Computed values

amorphous In-Zn-O with In:Zn = 2:1, O atom (bonded to 3 In and 1 Zn; 3.72 Å from the defect) at two interstitial H from a split H2 (charge 0; as one H on metal and a hydroxyl; the metals nearest to either H are Zn at 1.8 Å, In at 2.0 Å, Zn at 2.5 Å, In at 2.6 Å and In at 2.6 Å); HSE06 on r2SCAN geometries (remark: such values missed their lab check; a learned potential made the glass); nuclear quadrupole coupling constant C_Q of ¹⁷O 2.08 MHz
amorphous Ga-Zn-O with Ga:Zn = 5:1, O atom (bonded to 2 Ga and 1 Zn; 3.88 Å from the defect) at interstitial H (charge -1; as a hydroxyl; nearest metals Ga at 2.3 Å, Ga at 2.4 Å, Ga at 2.6 Å, Zn at 2.7 Å and Ga at 3.1 Å); LAK on r2SCAN geometries (remark: such values missed their lab check; a learned potential made the glass; metals trap two of the electrons); nuclear quadrupole coupling constant C_Q of ¹⁷O 5.45 MHz